Simulation summary

At the DFT (PBE) level, Mo substituting for Nb in TiTaNbC3 (P3m1) (1 in 4) shows a DOS within ~0.4 eV of EF of 0.345 states/eV per atom. At the DFT-LDA level, Ti_Hf in HfNi2Si2 (#139) (1 in 5) shows a DOS within ~0.4 eV of EF of 0.563 states/eV per atom. According to LAK, Cu substituting for Pd in PdCoSi4 (P4/mmm) (1 in 4) has a DOS within ~0.4 eV of EF of 0.207 states/eV per atom. At the vdW-DF2 level, P_Br in a sheet of ordered YCI0.5Br0.5 (1 in 4) shows a DOS within ~0.4 eV of EF of 0.286 states/eV per atom.